YPdAu2 (Pmmn) by r2SCAN → average formation energy E_f for a vacancy set 1.15 eV
BaBiSn₂ (#8) by r2SCAN+rVV10 → average formation energy E_f for a vacancy set 0.51 eV
C₃TiZr₂ (#164) by r2SCAN (remark: sensitive to the supercell) → average formation energy E_f for a vacancy set 3.16 eV
Si₁₁Y₈ (#44) by r2SCAN → average formation energy E_f for a vacancy set 0.84 eV